Calculated properties

We ran hybrid DFT (HSE06) on PbZn5S4Te2 [No. 146] and found that its ΔH_f is -0.7 eV/atom.

When SrAg2Pb2 [No. 129] is calculated with DFT (r2SCAN) (remark: doubtful), the electronic DOS in a window of about ±0.2 eV centered on the Fermi energy is 0.497 states/eV per atom.